First-principles data

1. Bi2GaSbTe6 [Cm]: MACE-MPA-0 (machine-learned potential) (remark: doubtful: the cell and its end members may not have kept one structure) energy of mixing from BiSbTe3 and BiGaTe3 in the C2/m structure 13.16 meV/atom